At the LAK on r2SCAN geometries level, an O atom (bonded to 1 In, 1 Ga and 2 Zn; 3.30 Å from the defect) at an O vacancy holding one H (charge +1; as H on metal; the missing O was bonded to 1 Ga and 3 Zn; nearest metals Zn at 1.8 Å, Zn at 1.8 Å, Zn at 2.2 Å, Ga at 2.7 Å and Zn at 3.3 Å) in amorphous In-Ga-Zn-O (In:Ga:Zn = 1:1:2) (remark: such values missed their lab check; a learned potential made the glass) shows a quadrupole coupling C_Q of ¹⁷O of 2.76 MHz. At the HSE06 on r2SCAN geometries level, an O atom (bonded to 3 Ga; 3.08 Å from the defect) at an O vacancy with one H 3.9 Å away (charge -1; as H on metal; the missing O was bonded to 2 Ga and 2 Zn; the metals nearest to the vacant site are Ga at 1.4 Å, Ga at 1.7 Å, Ga at 2.1 Å, Ga at 3.0 Å and Ga at 3.6 Å) in amorphous ternary oxide containing gallium and zinc in a mole ratio of 5 to 1 (remark: such values missed their lab check; a learned potential made the glass; metals trap two of the electrons) shows a quadrupole coupling C_Q of ¹⁷O of 5.50 MHz. According to LAK on r2SCAN geometries, an O atom (bonded to 1 In, 1 Ga and 1 Zn; 3.30 Å from the defect) at interstitial H (charge +1; as a hydroxyl; nearest metals In at 2.6 Å, Zn at 2.7 Å, In at 2.7 Å, Ga at 2.7 Å and In at 3.0 Å) in amorphous In-Ga-Zn-O (In:Ga:Zn = 2:1:2) (remark: such values missed their lab check; a learned potential made the glass) has a quadrupole coupling C_Q of ¹⁷O of 4.96 MHz. According to LAK on r2SCAN geometries, an O atom (bonded to 3 Ga; 2.73 Å from the defect) at interstitial H (charge -1; as a hydroxyl; nearest metals Ga at 2.4 Å, Ga at 2.4 Å, Ga at 2.6 Å, Ga at 2.6 Å and Ga at 2.6 Å) in glassy Ga2O3 (remark: such values missed their lab check; a learned potential made the glass; metals trap two of the electrons; includes a lasting rearrangement of the glass) has a quadrupole coupling C_Q of ¹⁷O of 5.22 MHz. At the HSE06 on r2SCAN geometries level, an O atom (bonded to 1 In and 2 Ga; 3.95 Å from the defect) at interstitial H (charge -1; as a hydroxyl; nearest metals In at 2.5 Å, In at 2.5 Å, In at 2.5 Å, Ga at 2.9 Å and Ga at 3.1 Å) in amorphous ternary oxide containing indium and gallium in a mole ratio of 1 to 2 (remark: such values missed their lab check; a learned potential made the glass; metals trap two of the electrons, and in HSE06 such forms are almost never as stable as charge +1; includes a lasting rearrangement of the glass) shows a quadrupole coupling C_Q of ¹⁷O of 4.38 MHz. According to LAK on r2SCAN geometries, an O atom (bonded to 1 In and 2 Ga at 1.81 to 2.13 Å) in amorphous ternary oxide containing indium and gallium in a mole ratio of 1 to 5 (defect-free, quenched sample 4) (remark: such values missed their lab check; a learned potential made the glass) has a quadrupole coupling C_Q of ¹⁷O of 4.42 MHz. At the LAK on r2SCAN geometries level, an O atom (bonded to 2 In and 2 Zn; 3.09 Å from the defect) at an O vacancy (charge +2; the missing O was bonded to 1 In and 3 Zn; nearest metals Zn at 1.8 Å, In at 2.5 Å, Zn at 2.5 Å, Zn at 2.6 Å and In at 3.3 Å) in amorphous In-Zn oxide (In:Zn = 1:2) (remark: such values missed their lab check; a learned potential made the glass; includes a lasting rearrangement of the glass) shows a quadrupole coupling C_Q of ¹⁷O of 1.36 MHz. At the LAK on r2SCAN geometries level, an O atom (bonded to 1 In, 1 Ga and 1 Zn; 3.03 Å from the defect) at interstitial H (charge -1; as H on metal; nearest metals Ga at 1.7 Å, Ga at 1.9 Å, Ga at 2.8 Å, Ga at 2.9 Å and In at 3.3 Å) in amorphous In-Ga-Zn-O (In:Ga:Zn = 3:2:1) (remark: such values missed their lab check; a learned potential made the glass; usually not the lowest form at this charge) shows a quadrupole coupling C_Q of ¹⁷O of 4.97 MHz. According to HSE06 on r2SCAN geometries, an O atom (bonded to 1 In, 2 Ga and 1 Zn; 3.08 Å from the defect) at an O vacancy (charge 0; the missing O was bonded to 1 In and 3 Ga; nearest metals Ga at 1.5 Å, Ga at 2.0 Å, Ga at 2.4 Å, In at 2.5 Å and Ga at 3.2 Å) in amorphous In-Ga-Zn oxide (In:Ga:Zn = 1:4:1) (remark: such values missed their lab check; a learned potential made the glass) has a quadrupole coupling C_Q of ¹⁷O of 2.82 MHz. At the LAK on r2SCAN geometries level, an O atom (bonded to 4 Zn; 2.93 Å from the defect) at an O vacancy holding one H (charge +1; as H on metal; the missing O was bonded to 4 Zn; nearest metals Zn at 1.6 Å, Zn at 2.0 Å, Zn at 2.1 Å, Zn at 2.9 Å and Zn at 3.5 Å) in amorphous Ga-Zn oxide (Ga:Zn = 1:5) (remark: such values missed their lab check; a learned potential made the glass) shows a quadrupole coupling C_Q of ¹⁷O of 1.48 MHz. According to LAK on r2SCAN geometries, an O atom (bonded to 2 Ga; to 2 Ga and 1 Zn without the defect; 2.51 Å from the defect) at an O vacancy (charge +2; the missing O was bonded to 2 Ga and 1 Zn; nearest metals Ga at 1.8 Å, Zn at 1.9 Å, Ga at 2.7 Å, In at 3.1 Å and Zn at 3.1 Å) in amorphous In-Ga-Zn oxide (In:Ga:Zn = 1:3:6) (remark: such values missed their lab check; a learned potential made the glass) has a quadrupole coupling C_Q of ¹⁷O of 5.33 MHz. According to r2SCAN, an O atom (bonded to 3 In and 1 Zn; 3.30 Å from the defect) at an O vacancy with one H 3.0 Å away (charge -1; as H on metal; the missing O was bonded to 1 Ga and 2 Zn; the metals nearest to the vacant site are Ga at 1.6 Å, Zn at 1.7 Å, Zn at 2.0 Å, Zn at 3.0 Å and Zn at 3.2 Å) in amorphous In-Ga-Zn-O (In:Ga:Zn = 5:1:3) (remark: such values missed their lab check; a learned potential made the glass; it may ionize in a larger cell; metals trap two of the electrons, and in HSE06 such forms are almost never as stable as charge +1) has a quadrupole coupling C_Q of ¹⁷O of 1.70 MHz and a field-gradient asymmetry η of 0.59. At the HSE06 on r2SCAN geometries level, an O atom (bonded to 4 In; 2.90 Å from the defect) at an O vacancy holding two H (charge +2; as one H on metal and a hydroxyl; the missing O was bonded to 4 In; nearest metals In at 2.2 Å, In at 2.2 Å, In at 2.2 Å, In at 2.7 Å and In at 3.8 Å) in amorphous In-Ga oxide (In:Ga = 3:1) (remark: such values missed their lab check; a learned potential made the glass) shows a quadrupole coupling C_Q of ¹⁷O of -2.02 MHz. According to LAK on r2SCAN geometries, an O atom (bonded to 1 In, 1 Ga and 1 Zn; 3.82 Å from the defect) at an O vacancy holding one H (charge +1; as H on metal; the missing O was bonded to 1 In and 2 Zn; nearest metals Zn at 1.9 Å, In at 1.9 Å, Zn at 1.9 Å, Ga at 3.5 Å and Ga at 3.7 Å) in amorphous In-Ga-Zn oxide (In:Ga:Zn = 1:2:1) (remark: such values missed their lab check; a learned potential made the glass; includes a lasting rearrangement of the glass) has a quadrupole coupling C_Q of ¹⁷O of 4.62 MHz. According to r2SCAN with semicore states, an O atom (bonded to 4 In at 2.14 to 2.39 Å) in amorphous ternary oxide containing indium and zinc in a mole ratio of 1 to 1 (defect-free, quenched sample 7) (remark: such values missed their lab check; a learned potential made the glass) has a quadrupole coupling C_Q of ¹⁷O of 2.25 MHz. According to r2SCAN, an O atom (bonded to 3 In and 1 Zn; 2.85 Å from the defect) at an O vacancy holding one H (charge +1; as H on metal; the missing O was bonded to 3 In and 1 Zn; nearest metals In at 2.0 Å, Zn at 2.2 Å, In at 2.2 Å, In at 2.7 Å and Zn at 3.3 Å) in amorphous ternary oxide containing indium and zinc in a mole ratio of 2 to 1 (remark: such values missed their lab check; a learned potential made the glass) has a quadrupole coupling C_Q of ¹⁷O of -3.58 MHz and a field-gradient asymmetry η of 0.72. At the HSE06 on r2SCAN geometries level, an O atom (bonded to 1 Ga and 3 Zn; 3.20 Å from the defect) at an O vacancy (charge +2; the missing O was bonded to 2 Ga and 2 Zn; nearest metals Ga at 2.2 Å, Zn at 2.4 Å, Zn at 2.5 Å, Ga at 2.6 Å and Ga at 3.2 Å) in amorphous ternary oxide containing gallium and zinc in a mole ratio of 1 to 1 (remark: such values missed their lab check; a learned potential made the glass) shows a quadrupole coupling C_Q of ¹⁷O of 2.51 MHz. According to LAK on r2SCAN geometries, an O atom (bonded to 3 In and 1 Ga; 3.03 Å from the defect) at an O vacancy holding two H (charge 0; as two H on metals; the missing O was bonded to 2 In and 2 Ga; nearest metals Ga at 2.0 Å, Ga at 2.0 Å, In at 2.6 Å, In at 2.6 Å and Ga at 3.5 Å) in amorphous ternary oxide containing indium and gallium in a mole ratio of 2 to 1 (remark: such values missed their lab check; a learned potential made the glass) has a quadrupole coupling C_Q of ¹⁷O of 1.90 MHz. At the HSE06 on r2SCAN geometries level, an O atom (bonded to 1 In, 1 Ga and 2 Zn; to 2 In, 1 Ga and 1 Zn without the defect; 3.15 Å from the defect) at interstitial H (charge -1; as a hydroxyl; nearest metals Zn at 2.4 Å, Zn at 2.5 Å, Ga at 2.9 Å, Ga at 3.2 Å and In at 3.3 Å) in amorphous In-Ga-Zn-O (In:Ga:Zn = 3:1:2) (remark: such values missed their lab check; a learned potential made the glass; it may ionize in a larger cell; metals trap two of the electrons, and in HSE06 such forms are almost never as stable as charge +1; includes a lasting rearrangement of the glass) shows a quadrupole coupling C_Q of ¹⁷O of -3.48 MHz. According to HSE06 on r2SCAN geometries, an O atom (bonded to 1 In, 2 Ga and 1 Zn; 2.94 Å from the defect) at interstitial H (charge +1; as a hydroxyl; nearest metals Zn at 2.4 Å, Zn at 2.5 Å, In at 2.5 Å, Ga at 2.7 Å and In at 2.7 Å) in amorphous In-Ga-Zn-O (In:Ga:Zn = 2:1:3) (remark: such values missed their lab check; a learned potential made the glass; includes a lasting rearrangement of the glass) has a quadrupole coupling C_Q of ¹⁷O of 2.39 MHz. According to LAK on r2SCAN geometries, an O atom (bonded to 2 In and 2 Ga; 2.80 Å from the defect) at an O vacancy (charge +2; the missing O was bonded to 1 In and 2 Ga; nearest metals Ga at 2.1 Å, Ga at 2.2 Å, In at 2.8 Å, In at 3.4 Å and In at 3.5 Å) in amorphous In-Ga-Zn-O (In:Ga:Zn = 3:1:1) (remark: such values missed their lab check; a learned potential made the glass) has a quadrupole coupling C_Q of ¹⁷O of 2.48 MHz. According to HSE06 on r2SCAN geometries, an O atom (bonded to 1 Ga and 2 Zn; 2.92 Å from the defect) at an O vacancy (charge +2; the missing O was bonded to 1 Ga and 2 Zn; nearest metals Zn at 1.7 Å, Ga at 2.6 Å, Zn at 3.1 Å, Zn at 3.2 Å and Ga at 3.3 Å) in amorphous ternary oxide containing gallium and zinc in a mole ratio of 1 to 2 (remark: such values missed their lab check; a learned potential made the glass) has a quadrupole coupling C_Q of ¹⁷O of 3.38 MHz. According to r2SCAN with semicore states, an O atom (bonded to 3 Ga at 1.86 to 1.92 Å) in amorphous ternary oxide containing gallium and zinc in a mole ratio of 2 to 1 (defect-free, quenched sample 5) (remark: such values missed their lab check; a learned potential made the glass) has a quadrupole coupling C_Q of ¹⁷O of 5.29 MHz. According to r2SCAN, an O atom (bonded to 1 In, 1 Ga and 2 Zn; 2.63 Å from the defect) at interstitial H (charge -1; as H on metal; nearest metals Ga at 1.8 Å, In at 2.1 Å, Ga at 2.5 Å, Zn at 2.6 Å and Ga at 2.6 Å) in amorphous In-Ga-Zn-O (In:Ga:Zn = 1:3:2) (remark: such values missed their lab check; a learned potential made the glass; usually not the lowest form at this charge) has a quadrupole coupling C_Q of ¹⁷O of 1.83 MHz and a field-gradient asymmetry η of 0.85.